DFT results

Q: What does r2SCAN molecular dynamics give for the recoil ejection of F from the surface of F/Al(111) at a coverage of 29.0 atoms/nm² (primary knock-on atom F in the topmost position, 2 F–Al bonds to the slab, directed along the normal toward vacuum, 0.83 nm² cell, 0 K) (remark: not checked against measurements; the fragment may still share charge with the slab where its flight was stopped)?
A: The outward E_kin of F after escape (estimate for 10.41 eV recoil) is 0.12 eV.